First-principles data

crystal; case; functional; remark; result
cubic O₃Sc₂; N dopant on an O site (NO), charge +4, C1 symmetry, local vibrational mode: the 2nd highest of 2, an asymmetric O-N-O stretch; HSE06 at r²SCAN's lattice; its lab check passed, but had no case like this; harmonic wavenumber 1048 cm-1
reaction Rh(EtCp)(CO)2* + H* → Rh(CO)2* + EtCpH* on Rh(111) precovered with 10.2 H per nm²; 1.57 nm² cell, EtCpH: 1-ethylcyclopentadiene; RPBE//rev-vdW-DF2; the barrier may be too high, as the path starts above the reactants' lowest state; activation barrier from the separately adsorbed reactants 2.23 eV
low-density amorphous structure of InGaZnO₄ at 5.53 grams per cubic centimetre; "O atom (of a hydroxyl; neighbours In at 2.18 Å (which has 5 O), In at 2.30 Å (5 O), In at 2.35 Å (6 O); H at 0.977 Å; 0.98 Å from the defect) at interstitial H (charge +1; as a hydroxyl; nearest metals In at 2.6 Å, In at 2.6 Å, In at 2.7 Å, Ga at 2.8 Å and Ga at 2.8 Å), 1 eV broadening applied, energy calibrant: measured ZnO peak"; r²SCAN with a full core hole; "not checked against measurements; a learned potential made the glass; includes a lasting rearrangement of the glass"; "peak cross-section of the O K-edge absorption (1st of 3 peaks) 1.32 Mb; peak cross-section of the O K-edge absorption (2nd of 3 peaks) 1.28 Mb; peak cross-section of the O K-edge absorption (3rd of 3 peaks) 0.41 Mb"
cubic diamond (C); O–N complex (OC–NC), charge 0, spin 1/2, about Cs symmetry, nucleus: C with 3 C at 1.47 to 1.49 Å, with the most spin; r²SCAN on HSE06 geometries; -; net spin on the atom (in its Voronoi cell) 0.652 electrons
polar orthorhombic ZrO₂ (space group Pca2_1) with 6.25% of the cations replaced by Zn and 6.25% by Mo; relaxed lattice parameters and positions (zero stress), one Zr₂₈Zn₂Mo₂O₆₄ SQS, no configurational averaging; HSE06 hybrid DFT; not checked against measurements; "Hill bulk modulus 154 GPa; Hill shear modulus 83 GPa"
cleavage of the Si–O bond in the Al silicate model cluster Si(OH)₃-OAl(OH)₂(H₂O) by aqueous HF in the presence of H₃O⁺; 3 extra explicit H2O, [preassociated etchant] = 1 M, associative mechanism; ωB97M-V/SMD//B3LYP-D4; "this method missed its lab check; the metal has fewer neighbors than in many solids, so may react far more easily than its film; the metal may hold too few waters; forms with a further bridge, which can be much lower, were left out"; log10 of the Eyring rate per bond in s⁻¹ (25 °C, 1 mol/L of preassociated etchant) 2.5
HBr on OH-terminated Si(111), all top-layer Si dangling bonds capped by OH; molecularly adsorbed at 0.87 per nm²; r²SCAN+rVV10; "an idealized termination; at best metastable, as a reacted form is lower in r2SCAN+rVV10"; "deformation energy of the surface 0.04 eV; deformation energy of the adsorbate 0.00 eV; interaction energy of the deformed adsorbate and surface -0.26 eV; nonlocal dispersion term of the adsorption energy -0.11 eV; zero-point energy change on adsorption 0.04 eV; highest harmonic wavenumber of the adsorbate 2591 cm-1"
amorphous SiO₂ with 4.1 OH/nm²; loss peak (mostly the O-H stretch of OH bonded to Si) in the infrared difference spectrum (after less before, reacting groups only, field normal to the surface, 20 cm-1 line width) of the step (O)2Hf(NEtMe)2* + H2O → (O)2Hf(NEtMe)(OH)* + HNEtMe (earlier: Hf(NEtMe)4 binds at O-H and loses NEtMe as HNEtMe, then the grafted group loses NEtMe as HNEtMe to another O-H), cell area 1.5 nm²; r²SCAN+rVV10; "not checked against measurements; one small patch, and a learned potential made the glass; the product may have lower forms"; infrared intensity lost (per cell, as that of one line of the same height) 30 km/mol
bixbyite O₃Y₂; interstitial As atom (Asᵢ), in the lowest-lying minimum on its diffusion path; r2SCAN meta-GGA; not checked against measurements; "lowest principal value of the elastic dipole (positive if it expands the crystal) (charge +3, Fermi level at the valence band top) 8.4 eV; middle principal value of the elastic dipole (positive if it expands the crystal) (charge +3, Fermi level at the valence band top) 8.4 eV; highest principal value of the elastic dipole (positive if it expands the crystal) (charge +3, Fermi level at the valence band top) 17.4 eV"
p(2×1)-O/Mo(110) (0.5 ML, threefold hollow); "C atom (in C2H6N; bonded to 3 H and N; one of 2 alike) of reacted ZrCp(NMe2)3 (split into C9H17N2Zr (on Mo and O) and C2H6N (on Mo)), coverage = 0.89/nm2"; PBEsol ΔSCF on r²SCAN+rVV10 geometries; "not checked against measurements; other products may be lower"; core-level C 1s binding-energy shift (relative to C bonded to 3 H and N in gaseous ZrCp(NMe2)3, after adding the adsorbate-free surface's work function) -0.42 eV
initially bare Si0.5Ge0.5(100), with buckled dimers (p(2×2)), after adsorbing 6.5 HF per nm²; removal of one surface atom as GeF4(g), 1.23 nm² cell; HSE06//r²SCAN+rVV10; "not checked against measurements; a rebuilt layer, which a real surface needn't reach; an upper bound; one random arrangement of the alloy"; removal energy (at the easiest site found, with any ligands taken from the surface) 6.58 eV
amorphous In-Zn-O with In:Zn = 2:1; "O atom (bonded to 2 In and 2 Zn; 2.53 Å from the defect) at an O vacancy holding one H (charge +1; as H on metal; the missing O was bonded to 4 In and 1 Zn; nearest metals Zn at 2.1 Å, In at 2.3 Å, In at 2.3 Å, In at 2.5 Å and In at 2.7 Å)"; r2SCAN meta-GGA; "not checked against measurements; a learned potential made the glass; without the cell's charged background, about 0.2 eV higher per unit of positive charge; with the core hole its sign may differ"; "initial-state O 1s binding-energy shift (relative to its element's mean in the defect-free film) 0.26 eV; initial-state O 1s binding-energy shift (relative to the same atom without the defect) 0.15 eV"
Pd4/Ag(111); not reacted with the substrate; r²SCAN+rVV10; "this method missed its lab check; rests on an intact structure that is metastable against reacting with the surface"; energy of the heaped or upright form less the flat-lying form 1.14 eV
an O vacancy near the interface of amorphous La2O3 on amorphous SiO2; 5.9 Å into the amorphous SiO2 from interface 1, total charge 0, reaction: Si-Si + H2 → Si-H + H-Si; r2SCAN meta-GGA; "one path at one site in one model; not checked against measurements"; "energy of the initial state relative to the neutral site alone and H2 in the gas -0.06 eV; energy of the transition state relative to the neutral site alone and H2 in the gas 1.90 eV; energy of the final state relative to the neutral site alone and H2 in the gas -0.72 eV"
the aqueous reaction Cl2 + SiH2(GeH3)2 → SiH2Cl(GeH3) + GeH3Cl; undissociated molecules at 1 mol/L in pure water, no explicit solvent; PBE0-D3(BJ)/SMD//B3LYP-D4; checked against only a few measurements; Gibbs energy of reaction at 25 °C -316.6 kJ/mol
monoclinic β-Ga₂O₃ (C2/m) with 4.17% of the Ga atoms replaced by Ta (1.6×10²¹ cm⁻³); uncharged dopants in a regular array, each next to 6 oxygen atoms, r2SCAN lattice as before doping, mirror-only site symmetry, SOC ignored; HSE06 on r²SCAN geometries; "not checked against measurements; unreliable, as the coarse k-mesh may polarize the carriers falsely"; "spin splitting of the valence band edge (minority minus majority) 0.000 eV; spin splitting of the conduction band edge (minority minus majority) -0.028 eV"